DFT results

## Ga₇P₃As₃Sb (R3m, No. 160), +1.2% [0001] uniaxial strain
DFT (PBEsol) results
energy difference ΔE with respect to the unstrained lattice: 1.324 meV atom⁻¹
σ_uniaxial (tensile > 0): 1.566 GPa

## SrPdAg₄ (P6̄m2, No. 187)
HSE06 hybrid DFT results
calculated VBM–CBM gap: 0.00 eV

## Ir₂CdGa (P4/mmm, No. 123)
HSE06 hybrid DFT results
remark: without LO-TO splitting
highest phonon wavenumber at q = 0 (without LO–TO splitting): 227 cm-1

## FeIr₇ (Fm3̄m, No. 225)
DFT (PBEsol) results
remark: not the ground state
ΔHf: -0.01 eV per atom